Calculations on gaseous SiCl3(Me-amd)⁻ (doublet, anion of: trichloro(N,N'-dimethylacetamidinato)silane) with ωB97X-D3(BJ) yield a smallest chlorine–silicon–nitrogen angle of 93 deg, a ∠(Cl–Si–N)_max of 164 deg and a θ(N–Si–N) of 73 deg.